Simulation summary

Crystal; Symmetry; measured; Functional; Remark; Result
Al2B3LiO10Si; P-1, #2; -; DFT-r2SCAN; -; "density 3.54 g/cm3; decomposition energy ΔEd (compound minus competing phases) 114 meV per atom; cohesive energy 6.33 eV/atom"
LaPt2Sr2; R-3, #148; -; DFT-r2SCAN; -; "density 7.97 g/cm3; decomposition energy ΔEd (compound minus competing phases) 33 meV per atom; cohesive energy 4.68 eV/atom; DOS at the Fermi level 0.64 per eV per atom"
O10Si2SnSr2Zr; P-1, #2; -; DFT-r2SCAN; -; heat of formation -3.1 eV/atom
CCl4CuGaO(012); P-1, #2; -; r2SCAN+rVV10; perhaps lowered by a distortion; E_surf 0.1 J m⁻²
Li6MgTe4; Cmcm; -; DFT-r2SCAN; -; net magnetization 0.0 μB/atom
BaGeY; Pnma, #62; -; DFT-r2SCAN; -; "density 5.24 g/cm3; decomposition energy ΔEd (compound minus competing phases) 102 meV per atom; cohesive energy 3.99 eV/atom; DOS at the Fermi level 0.27 per eV per atom"
Cl2S2Ta; Fddd, #70; -; DFT-HSE06; -; calculated VBM–CBM gap 2.3 eV
ZrN; P63/mmc; ZrN (NaCl type, Fm-3m): density 7.349 g/cm³ (X-ray density), cohesive energy 7.52 eV per atom; r2SCAN+rVV10; -; "density 7.28 g/cm3; cohesive energy 7.42 eV/atom; DOS at the Fermi level 0.101 per eV per atom"